First-principles data

| Formula | Symmetry | Case | Functional | Result |
|---|---|---|---|---|
| cubic CsLiMoO<sub>4</sub> | - | - | DFT-PBE | volume per atom 22 A^3/atom |
| Ti<sub>2</sub>S<sub>3</sub>Se | P3m1, No. 156 | -0.8% biaxial strain in the (0001) plane | PBE+D3(BJ) | volume per atom 19 A^3/atom |
| tausonite (SrTiO<sub>3</sub>) | - | -0.5% uniaxial strain along [001] | AM05 | lowest ω<sub>opt</sub>(Γ) (< 0 if imaginary) -95.74 cm⁻¹ |
| Pb3Si5 | Amm2 | - | r2SCAN+SOC | electronic DOS in a window of about ±0.2 eV centered on the Fermi energy 0.251 states/eV per atom |